| Compound | Space group | Theory | Remark | Energy of formation [eV/atom] |
|---|---|---|---|---|
| Y2Ga2AlN5 | R-3m | DFT-LDA | doubtful: it includes the strain energy of another functional's geometry | -1.17 |